Computed values

formula, symmetry, functional, lowest Γ-point phonon frequency excluding acoustic modes (imaginary reported as negative) [cm⁻¹]
Zr2CuAl, P4/mmm, SevenNet-l3i5 (machine-learned potential), 111.6
Ag9Al5Zn, R3, PET-OMAD-S (machine-learned potential), -33.80